Computed values

Within RPBE, skutterudite iridium triarsenide is found to have a cell parameter a of 8.632 Å. When it is measured, a = 8.467 Å (skutterudite, 298 K).

beta-dimagnesium silicide was studied in PBE, where its cell parameter a equals 6.368 Å. When it is measured, a = 6.351 Å.